{"formula": "RuOs2Pd4", "sg": "C2/m", "xc": "DFT (LDA)", "near-Fermi-level density of states (DOS, window half-width ≈ 0.4 eV) [states/eV per atom]": 1.065}
{"formula": "In8Bi4Se3S", "sg": "C222", "xc": "PET-OMat-S (machine-learned potential)", "maximum phonon frequency at Γ (simulation cell) [cm-1]": 148.9}